According to a learned potential, on slabs that it relaxed and DFT didn't, Gd2CBr [R-3m] has a mean surface energy of the equilibrium shape, from slabs that a learned potential relaxed and DFT didn't of 0.92 J/m², a share of the equilibrium shape on its main form of face, from slabs that a learned potential relaxed and DFT didn't of 34 %, a flatness of the equilibrium shape, from slabs that a learned potential relaxed and DFT didn't of 1.82, an elongation of the equilibrium shape, from slabs that a learned potential relaxed and DFT didn't of 1 and a sphericity of the equilibrium shape, from slabs that a learned potential relaxed and DFT didn't of 0.88.
According to r²SCAN, trigonal LaCuSe2 [P3m1, #156] has a density of 5.85 g/cm³, an energy above competing phases of 96 meV/atom and a cohesive energy of 4.67 eV/atom. Measurements on LaCuSe2 (monoclinic, P21/c) find a density of 6.65 g/cm³ (X-ray).
At the r²SCAN level, triclinic Cs5GdO4 [P-1, #2] shows a calculated least direct gap of 2.44 eV.
According to r²SCAN+U, orthorhombic BaNiO2 [Cmcm, #63] has a density of 6.03 g/cm³ and an energy above competing phases of 22 meV/atom.
At the r²SCAN level, C15b Laves phase MgCu4Sn shows a formation energy of -0.12 eV per atom.
According to r²SCAN+rVV10, Na4MgHgF8 [P2/m] has a density of 4.41 g/cm³, an energy above competing phases of 34 meV/atom and a cohesive energy of 3.88 eV/atom.
At the HSE06 defect energies in mass action level, the 4H polytype of SiC containing 10^17.9 Al dopant atoms/cm³ after 1400 °C growth in a 10^−3 bar hydrogen ambient with anion share 1 followed by annealing at 1250 °C (remark: hydrogen from H2 or its compound with the anion, whichever gives it the lower chemical potential) shows a log10 of the holes per cm³ of 16.98 and a supersaturation of -0.745 eV.
According to HSE, fluorite ThO2 has a formation energy of -4.03 eV per atom. As measured, it has a formation enthalpy of -4.215 eV/atom (298 K).